DFT results

formula, space group, case, method, remark, surface energy per unit area [J/m^2]
(010)-oriented Ta2O5 surface, "Pmmn, No. 59", 13.0 Å slab, DFT-r2SCAN, -, 0.80
(11-20)-oriented HfNbCN surface, "R3m, No. 160", 4.8 Å slab, DFT-r2SCAN, doubtful: it includes the strain energy of another functional's geometry, 3.18
(110)-oriented RuNiAgAl2 surface, "I4mm, No. 107", 4.2 Å slab, PET-OMat-S (machine-learned potential), -, 1.65
SnSeS, Imma, "(110) surface, 8.1 Å film", DFT-PBE, -, 0.24
TaNbAl6, C2/m, "(010) surface, 7.7 Å film", MACE-MPA-0 (machine-learned potential), -, 2.04
(100)-oriented FeCoNi surface, "I4mm, No. 107", 6.1 Å slab, DFT-PBEsol, -, 2.74
(001)-oriented α-MoSi2 surface, -, 7.9 Å slab, PET-OMat-S (machine-learned potential), -, 2.11
(11-20)-oriented Al3As2Sb surface, "P3m1, No. 156", 6.2 Å slab, DFT-PBE, doubtful: it includes the strain energy of another functional's geometry, 0.63